Computed values

Within r²SCAN, Ag2W2O7 in Fd-3m is found to have a density of 8.42 g/cm³, an energy above competing phases of 153 meV/atom, a cohesive energy of 5.37 eV/atom and a states at Fermi level of 0.11 per eV per atom.
Within r2SCAN+rVV10, Rb3LaO3 in C2/m is found to have a density of 4.25 g/cm³, an energy above competing phases of 94 meV/atom and a cohesive energy of 4.20 eV/atom.
Within r²SCAN, CsCuZrSe3 in Cmcm is found to have a density of 5.36 g/cm³, an energy above competing phases of -76 meV/atom and a cohesive energy of 4.32 eV/atom.
Y7As3Se6 in R-3 was studied in r²SCAN, where its density equals 5.00 g/cm³, its energy above competing phases equals 6 meV/atom and its cohesive energy equals 5.34 eV/atom.
Ca3Mg21Mn4O32 in Cmmm was studied in HSE, where its density equals 3.67 g/cm³ and its energy above competing phases equals 43 meV/atom.
Within r²SCAN, Sm2RuSi in Amm2 is found to have a density of 7.76 g/cm³, an energy above competing phases of 61 meV/atom and a states at Fermi level of 0.41 per eV per atom.
Within r²SCAN, CoSnTe in Pbca is found to have a density of 8.33 g/cm³, an energy above competing phases of 112 meV/atom and a cohesive energy of 3.50 eV/atom.
AcO in P-3m1 was studied in r2SCAN+rVV10, where its density equals 8.46 g/cm³, its energy above competing phases equals 28 meV/atom, its cohesive energy equals 6.37 eV/atom and its states at Fermi level equals 0.13 per eV per atom.
Ge2P2Se6 in R-3 was studied in r2SCAN+rVV10, where its density equals 4.52 g/cm³, its energy above competing phases equals 60 meV/atom and its cohesive energy equals 3.30 eV/atom. Measurements on Ge2P2Se6 (amorphous) find a density of 3.9 g/cm³ (glass).
MgTi2O2(AsO4)2 in P21/c was studied in r2SCAN+rVV10, where its density equals 3.87 g/cm³, its energy above competing phases equals 38 meV/atom and its cohesive energy equals 5.48 eV/atom.
Ni3InSnS2 in C2/m was studied in r²SCAN, where its density equals 6.67 g/cm³, its energy above competing phases equals 75 meV/atom, its cohesive energy equals 4.02 eV/atom and its states at Fermi level equals 0.50 per eV per atom.
Within r²SCAN, CdTa27WSi8N40 in R3m is found to have a density of 11.69 g/cm³, an energy above competing phases of 58 meV/atom, a cohesive energy of 7.12 eV/atom and a states at Fermi level of 0.05 per eV per atom.
Within r²SCAN, Yb2AlTaO6 in P21/c is found to have a density of 9.71 g/cm³ and a cohesive energy of 6.59 eV/atom.
Within r²SCAN, RhTaO4 in Cmm2 is found to have a density of 8.60 g/cm³, an energy above competing phases of 27 meV/atom and a cohesive energy of 6.30 eV/atom.
Within r2SCAN+rVV10, Hg2AsCl in Pmma is found to have a density of 7.66 g/cm³, an energy above competing phases of 30 meV/atom and a cohesive energy of 1.82 eV/atom.
Within r²SCAN, Wadsley–Roth Nb9O21(PO4) in I-4 is found to have a density of 4.48 g/cm³, an energy above competing phases of -8 meV/atom and a cohesive energy of 6.64 eV/atom.